Calculated properties

| compound | case | method | remark | result |
|---|---|---|---|---|
| reaction Ru(C2H5)Cp(CO)2* → RuCp(CO)2* + C2H5* on Ru(10-15) precovered with 11.8 H per nm² | 1.69 nm² cell | harmonic transition-state theory on r2SCAN+rVV10//rev-vdW-DF2 | the same calculation in rev-vdW-DF2 missed its lab check on clean surfaces' barriers; may be too fast, as any rise to the separated fragments isn't counted | log₁₀ of the forward rate constant kf (s⁻¹) at 200 °C 7.6; log₁₀ of the forward rate constant kf (s⁻¹) at 300 °C 8.4; log₁₀ of the forward rate constant kf (s⁻¹) at 400 °C 9.0; common logarithm of the reaction probability per surface collision from the gas phase at 300 °C, layer blocking not included 0.0 |
| amorphous In-Zn oxide (In:Zn = 1:1) | O atom (bonded to 2 In and 2 Zn; 3.57 Å from the defect) at interstitial H (charge -1; as a hydroxyl; nearest metals Zn at 2.4 Å, Zn at 2.5 Å, Zn at 2.6 Å, Zn at 2.8 Å and In at 3.3 Å) | LAK on r2SCAN geometries | such values missed their lab check; a learned potential made the glass; it may ionize in a larger cell; metals trap two of the electrons, and in HSE06 such forms are almost never as stable as charge +1 | C_Q(¹⁷O) 0.96 MHz |